At the r²SCAN, from the optical spectrum level, Li2AlGe3 (P-4m2) shows an ω_p,intra of 4.02 eV.
At the HSE level, zinc telluride (ZnTe) (P6₄22) shows a calculated E_g (direct) of 1.33 eV. In the lab, ZnTe (zinc blende, F-43m) shows a band gap of 2.25 eV.
According to r²SCAN+U+V (U and V by linear response), cesium nickel vanadium iodide (Cs₂NiVI₆) (Fm3̄m) (element: Ni) has a maximum local magnetic moment (r2SCAN+U+V) of 2.83 Bohr magnetons.
According to r²SCAN+rVV10, the Th-Sc-In-Sn compound ThScIn₂Sn₄ (P4/mmm) (no spin) has a calculated electronic band gap of 0.0 eV.